{"formula": "Zn4SSe2Te", "sg": "Amm2", "case": "neutral zinc vacancy defect (next to 2 Se and 2 Te), 32-atom cell", "xc": "r2SCAN", "mean outward NN displacement Δr around the defect [Å]": -0.237, "maximum displacement of a host atom from its unrelaxed position [Å]": 0.365}
{"formula": "intermetallic Li3MgAl4", "sg": "P-4m2", "case": "neutral magnesium vacancy defect, 32-atom cell", "xc": "r2SCAN", "mean outward NN displacement Δr around the defect [Å]": -0.157, "maximum displacement of a host atom from its unrelaxed position [Å]": 0.519}
{"formula": "intermetallic VAu3", "sg": "I4/mmm", "case": "neutral vanadium vacancy defect, 32-atom cell", "xc": "r2SCAN", "mean outward NN displacement Δr around the defect [Å]": -0.019, "maximum displacement of a host atom from its unrelaxed position [Å]": 0.038}
{"formula": "titanium gallium arsenide Ti10Ga3As3", "sg": "P-62m", "case": "neutral antisite gallium on the titanium sublattice (next to 3 As, 3 Ga and 2 Ti), 48-atom cell", "xc": "r2SCAN", "mean outward NN displacement Δr around the defect [Å]": 0.033, "maximum displacement of a host atom from its unrelaxed position [Å]": 0.103}
{"formula": "Hf4InTe8", "sg": "R-3m", "case": "neutral Hf vacancy (site 1 of 2), 26-atom cell", "xc": "r2SCAN", "mean outward NN displacement Δr around the defect [Å]": -0.129, "maximum displacement of a host atom from its unrelaxed position [Å]": 0.826}
{"formula": "rubidium copper manganese telluride RbCuMnTe2", "sg": "Imm2", "case": "neutral antisite tellurium on the manganese sublattice, 30-atom cell", "xc": "r2SCAN", "mean outward NN displacement Δr around the defect [Å]": 0.177, "maximum displacement of a host atom from its unrelaxed position [Å]": 0.735}
{"formula": "Y6As2SbBi3", "sg": "P-1", "case": "neutral Y vacancy (next to 3 As and 3 Bi), 36-atom cell", "xc": "r2SCAN", "mean outward NN displacement Δr around the defect [Å]": 0.007, "maximum displacement of a host atom from its unrelaxed position [Å]": 0.154}
{"formula": "calcium yttrium nickel arsenide CaYNi2As2", "sg": "P63/mmc", "case": "neutral antisite calcium on the arsenic sublattice, 36-atom cell", "xc": "r2SCAN", "mean outward NN displacement Δr around the defect [Å]": 0.160, "maximum displacement of a host atom from its unrelaxed position [Å]": 0.321}